Computed values

silicon (Si) (space group Fd-3m, no. 227), primary Si recoil, bonded to 4 Si, 144-atom cell at 0 K, kicked along [-0.33 -0.95 -1], 49° from pointing at a bonded neighbour, on a line that passes 0.9 Å from the Si atom 3.7 Å ahead by r2SCAN molecular dynamics -> farthest excursion of the struck atom (after a recoil of 6.91 eV) 2.15 Å, farthest excursion of the struck atom (after a recoil of 8.29 eV) 2.55 Å, farthest excursion of the struck atom (after a recoil of 9.95 eV) 3.03 Å, farthest excursion of the struck atom (after a recoil of 10.9 eV) 3.36 Å, farthest excursion of the struck atom (after a recoil of 11.9 eV) 4.92 Å
silicon carbide (SiC) (space group P63mc, no. 186), primary Si recoil, 4H polytype, on one of the polytype's inequivalent sites, bonded to 4 C, 192-atom cell at 0 K, kicked about 3° off [10-10], 17° from pointing at a bonded neighbour, on a line that passes 0.5 Å from the C atom 1.8 Å ahead by r2SCAN molecular dynamics -> farthest excursion of the struck atom (after a recoil of 29.7 eV) 1.94 Å